bare β-Si3N4(0001), surface N atom (bonded to 2 Si, and to Hf of the adsorbate; 0.4 Å below the adsorbate-free surface's top heavy atom; one of 3 alike) beside the adsorbed product of the step HfCl3* → HfCl2* + Cl* (earlier: HfCl4 dissociates at its bond to Cl), coverage 0.67 per nm² / r2SCAN on r2SCAN+rVV10 geometries (remark: the surface is metastable, as it has a lower form; the product may have lower forms) / Bader charge of N (ground state) -2.12 e / Bader charge of N (with the core hole, counting its charge) -1.62 e / range of the initial-state N 1s shifts over the like atoms (highest less lowest) 0.05 eV